Simulation summary

crystal, system, functional, remark, result
amorphous InGaZnO_x (In/Ga/Zn molar ratio 3/1/2), "In atom (bonded to 5 O; 2.67 Å from the defect) at interstitial H (charge +1; as a hydroxyl; nearest metals In at 2.6 Å, In at 2.7 Å, In at 2.8 Å, Ga at 2.8 Å and In at 2.9 Å)", HSE06 on r2SCAN geometries, "such values missed their lab check, which had only other elements; a learned potential made the glass", quadrupole coupling C_Q of ¹¹⁵In 172 MHz
amorphous InGaZnO_x (In/Ga/Zn molar ratio 5/1/3), "In atom (bonded to 5 O at 2.12 to 2.22 Å), defect-free, melt-quenched sample 4", r2SCAN with semicore states, "such values missed their lab check, which had only other elements; a learned potential made the glass", quadrupole coupling C_Q of ¹¹⁵In -190 MHz
InGaZnO4 in the amorphous state, "In atom (bonded to 6 O; to 5 O without the defect; 3.80 Å from the defect) at interstitial H (charge -1; as H on metal; nearest metals Ga at 1.6 Å, Zn at 1.8 Å, Zn at 2.9 Å, Ga at 3.1 Å and Zn at 3.5 Å)", LAK on r2SCAN geometries, "such values missed their lab check, which had only other elements; a learned potential made the glass; usually not the lowest form at this charge; includes a lasting rearrangement of the glass", quadrupole coupling C_Q of ¹¹⁵In 175 MHz
amorphous InGaZnO_x (In/Ga/Zn molar ratio 10/1/1), "In atom (bonded to 5 O at 2.05 to 2.20 Å), defect-free, melt-quenched sample 1", HSE06 on r2SCAN geometries, "such values missed their lab check, which had only other elements; a learned potential made the glass", quadrupole coupling C_Q of ¹¹⁵In -176 MHz
amorphous In-Ga-Zn oxide (In:Ga:Zn = 1:2:1), "In atom (neighbours O at 2.14, 2.27, 2.28, 2.33 and 2.33 Å; H at 1.79 and 2.40 Å; nearest metal Ga at 3.05 Å; 1.79 Å from the defect) at an O vacancy holding two H (charge 0; as two H on metals; the missing O was bonded to 1 In, 2 Ga and 1 Zn; nearest metals Zn at 1.9 Å, Ga at 2.0 Å, In at 2.2 Å, Ga at 3.0 Å and Ga at 3.2 Å)", HSE06 on r2SCAN geometries, "such values missed their lab check, which had only other elements; a learned potential made the glass; includes a lasting rearrangement of the glass", quadrupole coupling C_Q of ¹¹⁵In -382 MHz; field-gradient asymmetry η 0.60
amorphous In-Ga-Zn oxide (In:Ga:Zn = 3:1:1), "In atom (bonded to 5 O; to 6 O without the defect; 3.87 Å from the defect) at an O vacancy (charge 0; the missing O was bonded to 3 In; nearest metals In at 1.7 Å, In at 2.0 Å, In at 2.6 Å, Zn at 3.3 Å and In at 3.6 Å)", HSE06 on r2SCAN geometries, "such values missed their lab check, which had only other elements; a learned potential made the glass", quadrupole coupling C_Q of ¹¹⁵In -371 MHz
amorphous In-Ga-Zn oxide (In:Ga:Zn = 2:1:2), "In atom (bonded to 5 O; to 6 O without the defect; 3.65 Å from the defect) at interstitial H (charge +1; as a hydroxyl; nearest metals Ga at 2.3 Å, Ga at 2.5 Å, Zn at 2.7 Å, Ga at 3.3 Å and In at 3.3 Å)", HSE06 on r2SCAN geometries, "such values missed their lab check, which had only other elements; a learned potential made the glass; includes a lasting rearrangement of the glass", quadrupole coupling C_Q of ¹¹⁵In -191 MHz
amorphous InGaZnO_x (In/Ga/Zn molar ratio 4/1/1), "In atom (bonded to 6 O; to 5 O without the defect; 2.99 Å from the defect) at interstitial H (charge -1; as H on metal; nearest metals In at 1.8 Å, In at 2.0 Å, In at 2.9 Å, In at 3.0 Å and Ga at 3.0 Å)", HSE06 on r2SCAN geometries, "such values missed their lab check, which had only other elements; a learned potential made the glass; usually not the lowest form at this charge", quadrupole coupling C_Q of ¹¹⁵In 258 MHz